Calculated properties

Q: What does DFT (PBEsol) give for trigonal Mg4CdZnO6 [P-3m1, no. 164]?
A: The refractive index at 193 nm is 2.031, the extinction coefficient at 193 nm is 0.541, the long-wavelength refractive index (mean over directions) is 1.989 and the birefringence (extraordinary less ordinary index) is 0.002.

Task: estimate the DFT (PBEsol) result for tetragonal GaSb2O4Br [P4/mmm, no. 123].
Answer: refractive index at 193 nm 1.408, extinction coefficient at 193 nm 1.883 and long-wavelength refractive index (mean over directions) 2.619

Q: What does DFT (PBEsol) give for cubic YSeCl [F-43m, no. 216]?
A: The refractive index at 193 nm is 1.911, the extinction coefficient at 193 nm is 1.391, the long-wavelength refractive index (mean over directions) is 2.473 and the birefringence (extraordinary less ordinary index) is 0.000.

Q: What does DFT (PBEsol) give for tetragonal SrHgF4 [P4/mmm, no. 123]?
A: The refractive index at 193 nm is 1.518, the extinction coefficient at 193 nm is 0.728, the long-wavelength refractive index (mean over directions) is 1.706 and the birefringence (extraordinary less ordinary index) is -0.039.